compound; space group; system; method; energy relative to the unstrained cell [meV/atom]; mean in-plane stress, positive in tension [GPa]
Cd3SbBr3; Pm-3m; -3.6% biaxial strain in the (111) plane; PET-MAD-S 1.6 (machine-learned potential); 14.18; -2.305